hybrid DFT (HSE06) predicts that monoclinic AgAlGe2O6(110) (space group C2/c, monoclinic) (outermost layer O, subsurface Ag, from the bulk band edges) has an electron affinity of 5.8 eV.